Simulation summary

[r2SCAN with a full core hole] a-InGaZnO (In:Ga:Zn = 2:3:1), O atom (of a hydroxyl; neighbours Ga at 1.90 Å (which has 5 O), In at 2.09 Å (6 O); H at 0.983 Å; 0.98 Å from the defect) at interstitial H (charge +1; as a hydroxyl; nearest metals Ga at 2.5 Å, Ga at 2.6 Å, Ga at 2.6 Å, Zn at 2.7 Å and In at 2.8 Å) (remark: such values missed their lab check; a learned potential made the glass): O K-edge absorption onset shift relative to the same atom without the defect = 2.25 eV, O K-edge XAS centroid shift vs. the same atom in the defect-free structure = 1.31 eV
[r2SCAN] InP (space group F-43m), interstitial Be at the In core of the 90° Shockley partial, Burgers vector 1/6⟨112⟩, line along ⟨110⟩, glide plane (111), core structure: glide set, with the double-period reconstruction, one defect per 16.7 Å of line: nearest-neighbor distance of Be in bulk, q = +2 = 2.22 angstrom, Löwdin charge of Be in the bulk, charge state +2 = 1.46 e
[r2SCAN] a-InGaZnO (In:Ga:Zn = 10:1:1), In atom (with a share of the trapped electrons; neighbours O at 2.08, 2.09 and 2.24 Å; nearest metal In at 2.92 Å; 1.36 Å from the defect) at an O vacancy (charge 0; the missing O was bonded to 4 In; nearest metals In at 1.4 Å, In at 2.1 Å, In at 2.2 Å, In at 2.5 Å and In at 3.8 Å) (remark: a learned potential made the glass; it may ionize in a larger cell): Δns in the atomic sphere relative to the same atom without the defect = 0.14
[r2SCAN molecular dynamics] initially clean TiN(100) with 11.2 Cl atoms added per nm², recoil ejection of TiCl from the surface, outward normal recoil of the whole TiCl group, 1 Ti-N and 4 Ti-Cl bonds to the surface, Ti 2.28 Å below the highest atom, 0.71 nm² cell at 0 K (remark: not checked against measurements): estimated outward kinetic energy Ek retained by TiCl after ejection by a recoil of 9.235 eV = 0.44 eV, estimated outward kinetic energy Ek retained by TiCl after ejection by a recoil of 11.92 eV = 3.46 eV
[HSE06] theta-aluminum(III) oxide, Hf_Al-V_Al, charge 0, spin 1, on the Al site with 4 O at a mean 1.77 Å and the Al site with 4 O at a mean 1.77 Å, about Cs symmetry, nucleus: O with 2 Al at 1.79 to 1.89 Å, with the most spin, mean of 2 alike (remark: the ground state is unsure): atomic p spin population ρp (PAW sphere) = 0.677 electrons
[ωB97M-V/SMD//B3LYP-D4 with no outer waters] aqueous [Au(CH2N5)(OH)]⁻ ion, linear, singlet, ligand bound by 1 ring N; ligand, in any protonation state: 5-aminotetrazolate: ligand ring N–Au Wiberg bond order = 0.41, WBI(Au–OH) = 0.41
[rev-vdW-DF2] reaction Ni(tmeda)Cl2* + H* → Ni(tmeda)Cl* + HCl* on Ni/Si-terminated NiSi(111) precovered with 2.6 H per nm², 1.54 nm² cell, tmeda: tetramethylethylenediamine (remark: this method missed its lab check on clean surfaces' barriers; an adsorbed state may be short-lived; the layer rearranges into a higher form than its reference, and a lower one may exist): E_act vs. separately adsorbed reactants = 1.26 eV
[ωB97M-V//ωB97X-D3(BJ)] gas-phase ion-pair formation e⁻ + AsCl2(hmds) → AsCl2⁻ + hmds⁺ (rearranged) + e⁻, hmds: bis(trimethylsilyl)amido (remark: not checked against measurements; a ground state's spin is unsure): thermochemical threshold at 0 K = 7.00 eV